First-principles data

formula, space group, method, remark, ΔE_mix vs. C2/m NiAl3 and C2/m TiAl3 [meV atom⁻¹]
TiNi2Al9, #2, PBEsol, doubtful: the cell and its end members may not have kept one structure, 55.53